DFT results

Ge11Si (Cm); GFN1-xTB (tight binding); atomic volume 24.2 A^3/atom
Au2BKN2 (I4/mmm); PET-OMAD-S (machine-learned potential); atomic volume 14.9 A^3/atom